Simulation summary

compound, space group, theory, result
wurtz-kesterite Li2ZnSnS4, -, r²SCAN, V_zz at the Zn nucleus -0.56 ×10²¹ V/m²; asymmetry parameter η of the Zn EFG tensor 0.31; Zn quadrupolar coupling magnitude 1.65 MHz; maximum zinc nuclear quadrupole resonance (NQR) frequency 0.487 MHz; V_zz at the Sn nucleus 0.81 ×10²¹ V/m²; asymmetry parameter η of the Sn EFG tensor 0.84
Cs2Li4BiAs, Pmm2, r2SCAN+rVV10, calculated minimum vertical gap between the valence and conduction bands 0.74 eV; calculated E_gap with SO coupling 0.59 eV